Computed values

| compound | space group | case | theory | remark | result |
|---|---|---|---|---|---|
| FeCo3Pd3 | Imm2 | at 8 GPa | v2-sregTM | - | density of states within about 0.2 eV of the Fermi level 0.664 states/eV per atom; spin polarisation near the Fermi level -63.29 %; largest spin moment on one atom 2.854 μB |
| manganese aluminum silicide (MnAlSi) | #129 | - | TASK | - | density of states within about 0.2 eV of the Fermi level 0.327 states/eV per atom; spin polarisation near the Fermi level 30.58 %; largest spin moment on one atom 2.542 μB |
| ordered Sn$_{2.5}$Si$_{1.5}$C | #44 | - | vdW-DF2 | - | density of states within about 0.2 eV of the Fermi level 0.241 states/eV per atom |
| AgCuPd$_{2}$La$_{2}$Ca$_{2}$ | #8 | at 0.5 GPa | LDA | - | density of states within about 0.2 eV of the Fermi level 0.705 states/eV per atom |
| nickel gallium phosphide (Ni$_{5}$GaP) | #123 | -0.8% biaxial strain in the (100) plane | r²SCAN | - | density of states within about 0.2 eV of the Fermi level 0.166 states/eV per atom; energy relative to the unstrained cell 1.454 meV/atom; mean in-plane stress, positive in tension -2.650 GPa |
| vanadium iridium silicide (VIr$_{4}$Si$_{5}$) | #156 | - | vdW-DF-C09 | - | density of states within about 0.2 eV of the Fermi level 0.444 states/eV per atom |
| Sc-Hf-In compound ScHf$_{2}$In$_{3}$ | #65 | - | GGA-PBEsol | - | density of states within about 0.2 eV of the Fermi level 0.761 states/eV per atom |
| molybdenum diphosphide | #36 | at 6 GPa | HISS | - | density of states within about 0.2 eV of the Fermi level 0.106 states/eV per atom |
| Cu3Au-type Ir$_{3}$Hf | - | - | HSE | - | density of states within about 0.2 eV of the Fermi level 0.481 states/eV per atom; mean Fermi velocity 6.158 10⁵ m/s; shear modulus (Hill average) 193.0 GPa; Young's modulus (Hill average) 479.0 GPa; elastic constant C11 492.8 GPa; elastic constant C12 216.2 GPa |
| W-Ru-Ni-Al compound WRu$_{2}$Ni$_{3}$Al$_{4}$ | #99 | +3% uniaxial strain along [110], other dimensions held | r²SCAN | - | density of states within about 0.2 eV of the Fermi level 0.605 states/eV per atom; uniaxial stress, positive in tension 9.586 GPa |
| Au5Zn4Pb | P4/mmm | on the lattice of Au5Zn4Ge | vdW-DF-cx | - | density of states within about 0.2 eV of the Fermi level 0.256 states/eV per atom |
| C54 TiGe2 | Fddd | -0.5% biaxial strain in the (010) plane | HSE | - | density of states within about 0.2 eV of the Fermi level 0.268 states/eV per atom; energy relative to the unstrained cell 0.912 meV/atom; mean in-plane stress, positive in tension -1.876 GPa |
| ordered TiSi$_{0.75}$Ge$_{0.25}$ | #10 | +1.5% uniaxial strain along [100] | GGA-PBEsol | - | density of states within about 0.2 eV of the Fermi level 0.534 states/eV per atom; energy relative to the unstrained cell 1.267 meV/atom; uniaxial stress, positive in tension 1.672 GPa |
| SnTiSe$_{2}$Te$_{2}$ | #10 | - | LDA | - | density of states within about 0.2 eV of the Fermi level 0.442 states/eV per atom; shear modulus (Hill average) 14.30 GPa; Young's modulus (Hill average) 38.33 GPa; Poisson's ratio (Hill average) 0.340 |
| Hf5AgIn4 | P4/mmm | - | r²SCAN+rVV10 | - | density of states within about 0.2 eV of the Fermi level 0.558 states/eV per atom |
| Mn$_{2}$Zr$_{2}$CSn$_{2}$ | #139 | on the lattice of Mn2Zr2CGe2 | r²SCAN | - | density of states within about 0.2 eV of the Fermi level 0.347 states/eV per atom; spin polarisation near the Fermi level 13.35 %; largest spin moment on one atom 2.899 μB |
| W2VS5Te | P3m1 | - | LDA | - | density of states within about 0.2 eV of the Fermi level 0.337 states/eV per atom; spin polarisation near the Fermi level -20.39 %; largest spin moment on one atom 0.364 μB |
| Ta4TiCrFe2 | P4/mmm | on the lattice of Ta4TiNbFe2 | GGA-PBEsol | - | density of states within about 0.2 eV of the Fermi level 0.645 states/eV per atom; spin polarisation near the Fermi level 13.63 %; largest spin moment on one atom 0.743 μB; orbital moment of the most magnetic element 0.024 μB |
| CoAgAu5 | R3m | - | r²SCAN | - | density of states within about 0.2 eV of the Fermi level 0.371 states/eV per atom; spin polarisation near the Fermi level -28.73 %; largest spin moment on one atom 1.994 μB |
| platinum nickel palladium germanide (Pt$_{2}$NiPdGe$_{2}$) | #115 | - | GGA-PBEsol | - | density of states within about 0.2 eV of the Fermi level 0.183 states/eV per atom |
| Co-Rh-Ni-Ag compound CoRhNiAg | #35 | on the lattice of RuRhNiAg | GGA-PBEsol | - | density of states within about 0.2 eV of the Fermi level 1.390 states/eV per atom; mean Fermi velocity 2.357 10⁵ m/s; spin polarisation near the Fermi level -60.15 %; largest spin moment on one atom 1.905 μB |
| AlSe2 | P63/mmc | - | r²SCAN+rVV10 | doubtful | density of states within about 0.2 eV of the Fermi level 0.327 states/eV per atom |
| titanium tin tantalum telluride (TiSnTaTe$_{6}$) | #156 | - | r²SCAN+D3(BJ) | - | density of states within about 0.2 eV of the Fermi level 0.526 states/eV per atom |
| ordered MnSe$_{0.5}$Te$_{0.5}$ | #59 | +1% biaxial strain in the (001) plane | GGA-PBEsol | not the ground state | density of states within about 0.2 eV of the Fermi level 0.659 states/eV per atom; spin polarisation near the Fermi level -29.29 %; largest spin moment on one atom 3.860 μB; energy relative to the unstrained cell 1.015 meV/atom; mean in-plane stress, positive in tension 1.091 GPa |
| BaCa2Al | Cmcm | - | HSE | - | density of states within about 0.2 eV of the Fermi level 0.732 states/eV per atom; shear modulus (Hill average) 12.14 GPa; Young's modulus (Hill average) 30.41 GPa; Poisson's ratio (Hill average) 0.252; longitudinal speed of sound in a polycrystal 3.830 km/s; transverse speed of sound in a polycrystal 2.205 km/s |
| Ti-Ag-Pt compound Ti$_{3}$Ag$_{3}$Pt$_{2}$ | #166 | - | BLYP | - | density of states within about 0.2 eV of the Fermi level 1.180 states/eV per atom |
| elemental iron | #225 | +1.5% uniaxial strain along [111], other dimensions held | r²SCAN | - | density of states within about 0.2 eV of the Fermi level 0.821 states/eV per atom; mean Fermi velocity 4.441 10⁵ m/s; spin polarisation near the Fermi level -67.24 % |
| AgGaTe2 | I4/mcm | - | GGA-PBEsol | - | density of states within about 0.2 eV of the Fermi level 0.183 states/eV per atom |
| Rh-Ag-Ni-Al compound RhAgNiAl$_{5}$ | #156 | - | SCAN | - | density of states within about 0.2 eV of the Fermi level 0.231 states/eV per atom |
| lanthanum nickel tin oxide (La$_{2}$NiSnO$_{6}$) | #123 | at 6 GPa | AM05 | - | density of states within about 0.2 eV of the Fermi level 0.167 states/eV per atom; spin polarisation near the Fermi level 9.91 %; largest spin moment on one atom 0.376 μB |
| W-Ag-Co-Cu compound WAgCoCu | #216 | - | MGGAC | doubtful | density of states within about 0.2 eV of the Fermi level 0.560 states/eV per atom; largest spin moment on one atom 1.770 μB |
| magnesium vanadium bromide (MgVBr$_{6}$) | #148 | +3% biaxial strain in the (0001) plane, other dimensions held | r²SCAN | - | density of states within about 0.2 eV of the Fermi level 0.547 states/eV per atom; spin polarisation near the Fermi level 99.78 %; largest spin moment on one atom 1.410 μB; energy relative to the unstrained cell 7.910 meV/atom; mean in-plane stress, positive in tension 1.451 GPa |